Computed values

Within DFT (r2SCAN), tetragonal ZrSF2 in P4/mmm is found to have a second-order elastic constant C33 of 324.3 GPa, a second-order elastic constant C44 of 22.97 GPa, a Poisson's ratio (Hill) of 0.302, a longitudinal wave velocity of the polycrystalline aggregate of 7.000 km/s, a transverse wave speed c_T in a polycrystalline solid of 3.725 km/s and a Debye temperature (elastic) of 447.3 K.
Within DFT (PBE), tetragonal BaSrTi2O6 in P4/mmm (remark: doubtful) is found to have a reciprocal of the direction-averaged inverse hole effective mass of 1.180 m_e.
Within HSE06@PBE, monoclinic In4Ga2P3As3 in Cm (under uniaxial strain of -2.25% in the [001] direction) is found to have a calculated band gap of 0.96 eV.
Within DFT (PBE), monoclinic BaFeCu9As4 in C2/m is found to have a largest local magnetic moment (spin contribution) of 2.460 μ_B.
cubic RhCo3 in Pm-3m was studied in DFT (PBE), where its magnetic moment equals 1.50 μ_B/atom.
Within DFT (r2SCAN), orthorhombic KYTi2O6 in Amm2 is found to have a formation energy of -3.33 eV/atom.
rhombohedral ordered Sn0.3Si0.7 in R3m (+1.5% biaxial strain parallel to (0001)) was studied in GFN1-xTB (tight binding), where its elastic strain energy equals 3.702 meV/atom and its average of the two in-plane principal stresses (tension taken as positive) equals 1.627 GPa.
cubic Sn in Pm-3m was studied in WC, where its DOS near E_F (about ±0.2 eV) equals 0.598 states/eV per atom and its Fermi velocity averaged over the Fermi surface equals 13.04 10⁵ m/s.
Within r2SCAN+D3(BJ), hexagonal Mg2SbSe2 in P6_3/mmc (using the Mg2SbTe2 cell parameters) is found to have an average distance from each atom to its closest neighbor of 2.760 Å and a ⟨d⟩ from the Se site to its 3 NNs of 2.657 Å.
Within DFT (PBE), orthorhombic MgPdF4 in Cmmm (+2% biaxial strain parallel to (010)) is found to have a longest F–X distance (X = first-shell neighbor) of 2.241 Å and a (010) out-of-plane strain of -1.963 %.
Within DFT (PBE), tetragonal Sr2ZrTiO6 in I4/m (pressure: 2 GPa) is found to have a calculated smallest direct gap of 2.695 eV.
tetragonal Zr2CN in P4/mmm (using the Nb2CN cell parameters) was studied in DFT (PBEsol), where its lowest zone-center optical phonon frequency (negative if imaginary) equals 246.8 cm⁻¹.
monoclinic MoIrSe4 in P2/m was studied in rVV10, where its formation energy equals -0.19 eV/atom.
Within DFT-LDA, rhombohedral Ni3In2PBr in R3m is found to have a mean atomic volume of 15.8 Å³/atom.
Within HSE03, orthorhombic BaSrZr2O6 in Amm2 is found to have a calculated band gap of 4.51 eV.
Within optB88-vdW, tetragonal Co2NiSi6 in I4/mmm (-1% biaxial strain parallel to (100)) is found to have a DOS near E_F (about ±0.2 eV) of 0.246 states/eV per atom.